formula; symmetry; system; method; remark; result
SnAg2Pd9; No. 123; indium dopant on a tin site, 1/4 substitution; WC; -; density of electronic states g(E) within roughly 0.4 eV on either side of the Fermi level 0.881 states/eV per atom
V4CP2N; No. 164; oxygen dopant on a nitrogen site, 1/4 substitution; optB88-vdW; doubtful: it includes the strain energy of another functional's geometry; substitutional energy -0.81 eV